We ran PBEsol on rescaled r2SCAN geometries on one oxygen atom introduced into the amorphous W64B20N16 structure (one structural model, bottleneck (highest saddle) of the easiest percolating pathway, distances to W: 1.97, 2.03, 2.18 Å, zero-point energy neglected) (remark: not checked against measurements; a most stable site has a host atom moved to another place, and a lower one may have been missed; an unconverged hop may be higher; for H in metallic glasses such barriers are mostly above the measured ones; a learned potential made the glass) and found that its activation energy of diffusion is 2.16 eV.
We ran PBEsol on rescaled r2SCAN geometries on one carbon atom introduced into the amorphous Ti42C17N41 structure (averaged over supercells, no ZPE correction) (remark: not checked against measurements; the glass itself settled at a site, which makes this unsure; a most stable site has a host atom moved to another place, and a lower one may have been missed; an unconverged hop may be higher; the glass itself settled at a saddle, which makes this unsure; one hop may have a higher saddle; exchange with the host's own atoms wasn't searched, and may be easier; for H in metallic glasses such barriers are mostly above the measured ones; a learned potential made the glass) and found that its activation energy of diffusion is 2.90 eV.
When one chlorine atom introduced into the amorphous Ir45Ta55 structure (one supercell, at the highest saddle point of the lowest-barrier percolating path, neighbors Ir 2.27, Ta 2.31, Ta 2.34, Ta 2.40, Ta 2.49, Ta 2.90 Å, no zero-point energy) is calculated with RPBE on rescaled r2SCAN geometries (remark: not checked against measurements; a site's energy may be too low, if the glass itself settled; a most stable site has a host atom moved to another place, and a lower one may have been missed; for H in metallic glasses such barriers are mostly above the measured ones; a learned potential made the glass), the activation energy of diffusion is 2.51 eV.
We ran PBEsol on rescaled r2SCAN geometries on one chlorine atom introduced into the amorphous Ta75Si25 structure (averaged over supercells, no ZPE correction) (remark: not checked against measurements; a most stable site has a host atom moved to another place, and a lower one may have been missed; the glass itself settled at a site, which makes this unsure; for H in metallic glasses such barriers are mostly above the measured ones; a learned potential made the glass) and found that its activation energy of diffusion is 2.33 eV.
When one oxygen atom introduced into the amorphous Ru46W28N26 structure (single model, transition state limiting the easiest long-range path, neighbours W (1.95 Å), Ru (1.98 Å), Ru (2.00 Å), ZPE not included) is calculated with PBEsol on rescaled r2SCAN geometries (remark: not checked against measurements; the glass itself settled at a site, which makes this unsure; a most stable site has a host atom moved to another place, and a lower one may have been missed; for H in metallic glasses such barriers are mostly above the measured ones; a learned potential made the glass), the activation energy of diffusion is 2.24 eV.
We ran RPBE on rescaled r2SCAN geometries on one chlorine atom introduced into the amorphous Mo2C structure (averaged over supercells, no ZPE correction) (remark: not checked against measurements; a site's energy may be too low, if the glass itself settled; a most stable site has a host atom moved to another place, and a lower one may have been missed; an unconverged hop may be higher; the glass itself settled at a site, which makes this unsure; for H in metallic glasses such barriers are mostly above the measured ones; a learned potential made the glass) and found that its activation energy of diffusion is 3.20 eV.
We ran PBEsol on rescaled r2SCAN geometries on an extra F atom in amorphous Ru80P20 (in one cell, at the highest saddle of the easiest endless path, with nearby atoms Ru 2.00, Ru 2.12, P 2.16 Å away, without zero-point energy) (remark: not checked against measurements; a most stable site has a host atom moved to another place, and a lower one may have been missed; for H in metallic glasses such barriers are mostly above the measured ones; a learned potential made the glass) and found that its activation energy of diffusion is 1.95 eV.
When one chlorine atom introduced into the amorphous Al60Ti40 structure (single model, transition state limiting the easiest long-range path, neighbours Al (2.24 Å), Ti (2.35 Å), Ti (2.42 Å), ZPE not included) is calculated with r2SCAN (remark: not checked against measurements; a site's energy may be too low, if the glass itself settled; a most stable site has a host atom moved to another place, and a lower one may have been missed; for H in metallic glasses such barriers are mostly above the measured ones; a learned potential made the glass), the activation energy of diffusion is 2.10 eV.
When one argon atom introduced into the amorphous Ta2N structure (in one cell, at the highest saddle of the easiest endless path, with nearby atoms Ta 2.42, Ta 2.44, Ta 2.51, N 2.58, N 2.59, N 2.61, Ta 2.72, Ta 3.01, Ta 3.01 Å away, without zero-point energy) is calculated with PBEsol on rescaled r2SCAN geometries (remark: not checked against measurements; a most stable site has a host atom moved to another place, and a lower one may have been missed; for H in metallic glasses such barriers are mostly above the measured ones; a learned potential made the glass), the activation energy of diffusion is 4.75 eV.
We ran r2SCAN on one oxygen atom introduced into the amorphous ZrB2 structure (one amorphous cell, bottleneck saddle of the minimum-barrier percolation path, B 1.49 Å, Zr 2.08 Å, Zr 2.11 Å, Zr 2.15 Å nearby, zero-point energy excluded) (remark: not checked against measurements; a most stable site has a host atom moved to another place, and a lower one may have been missed; for H in metallic glasses such barriers are mostly above the measured ones; a learned potential made the glass) and found that its activation energy of diffusion is 2.93 eV.
When one fluorine atom introduced into the amorphous Ru37Ta37N26 structure (averaged over supercells, no ZPE correction) is calculated with r2SCAN (remark: not checked against measurements; a most stable site has a host atom moved to another place, and a lower one may have been missed; for H in metallic glasses such barriers are mostly above the measured ones; a learned potential made the glass), the activation energy of diffusion is 2.92 eV.
We ran PBEsol on rescaled r2SCAN geometries on an extra B atom in amorphous WN (in one cell, at the highest saddle of the easiest endless path, with nearby atoms N 1.43, W 2.11, W 2.43, W 2.55, W 2.59, W 2.69 Å away, without zero-point energy) (remark: not checked against measurements; a most stable site has a host atom moved to another place, and a lower one may have been missed; one hop may have a higher saddle; an unconverged hop may be higher; for H in metallic glasses such barriers are mostly above the measured ones; a learned potential made the glass) and found that its activation energy of diffusion is 3.32 eV.
We ran RPBE on rescaled r2SCAN geometries on an extra F atom in amorphous W36Si14N50 (mean over cells, without zero-point energy) (remark: not checked against measurements; the glass itself settled at a site, which makes this unsure; a most stable site has a host atom moved to another place, and a lower one may have been missed; a cell of the glass isn't fully settled; the settled glass's own saddles weren't calculated, which makes the barrier unsure; an unconverged hop may be higher; for H in metallic glasses such barriers are mostly above the measured ones; a learned potential made the glass) and found that its activation energy of diffusion is 3.47 eV.